crystal & space group & case & functional & heat of formation [eV atom⁻¹] & measured \\
\hline
Al5S2Cl & P3m1 & - & r²SCAN+rVV10 & -0.45 & - \\
CsAgC4Cl2 & Pm & - & r²SCAN+rVV10 & -0.71 & - \\
RbBaAuO2 & Cmcm & - & r²SCAN & -1.70 & - \\
AuScO2 & P63/mmc & - & GGA-PBE & -2.21 & - \\
Rb2TlPdCl5 & Cmcm & - & r²SCAN & -1.47 & - \\
MgNiO2 & R-3m & - & r²SCAN & -2.06 & - \\
Ce3Co8P6 & Cmmm & - & r²SCAN & -0.86 & - \\
Fe6N5 & R-3m & - & r²SCAN & -0.05 & - \\
HfTa3VC5 & Cm & spin polarization neglected & r²SCAN & -0.71 & - \\
Li2Ti3Ag5 & P4/nmm & - & GGA-PBEsol & -0.09 & - \\
inverse spinel diiron nickel tetraoxide & Imma & - & HSE & -1.72 & NiFe2O4 (trevorite, Fd-3m): formation enthalpy = -1070.5 kJ/mol (298 K) \\
CsCoSnO4 & Pmmn & - & r²SCAN+rVV10 & -1.70 & - \\
Y3Co2Ge3 & Cmcm & - & r²SCAN & -0.73 & - \\
Zr3Ta2Ir3 & P63/mcm & - & GGA-PBE & -0.71 & - \\
MgZnBe4N4 & P-3m1 & - & HSEsol & -0.98 & - \\
Fe4As3P2S3 & P1 & - & r²SCAN & -0.33 & - \\
La7Ir2P6 & P-3m1 & - & GGA-PBEsol & -1.33 & - \\
Be2(PO4)F & P1 & - & r²SCAN & -2.80 & - \\
vanadium phosphorus triselenide & C2/m & - & r²SCAN & -0.61 & - \\
tetraphosphorus octaoxide & C2/c & - & r²SCAN & -1.91 & - \\
NaUN2 & C2/c & - & r²SCAN & -1.27 & - \\
K2SnTeO6 & P-31c & - & r²SCAN+rVV10 & -1.74 & - \\
Co4MnSe4 & P-42m & - & r²SCAN & -0.27 & - \\
Tl2ReBr6 & I4/m & - & r²SCAN+rVV10 & -0.73 & - \\
LiNiF4 & P-421m & - & HSE & -2.36 & - \\
BaFeNiAs2 & I-4m2 & spin polarization neglected & r²SCAN & -0.57 & - \\
Tl4SiS4 & Cc & - & r²SCAN+rVV10 & -0.63 & - \\
Pu2Pt3Si5 & Ibam & - & r²SCAN & -0.94 & - \\
MnNi2N & Pbcm & - & r²SCAN+rVV10 & -0.25 & - \\
RbMnSe2 & I-4m2 & - & GGA-PBE & -0.67 & - \\
EuSb2O4I & P4/mmm & - & r²SCAN & -1.84 & - \\
Ca2SnCl6 & R-3 & - & r²SCAN+rVV10 & -2.23 & - \\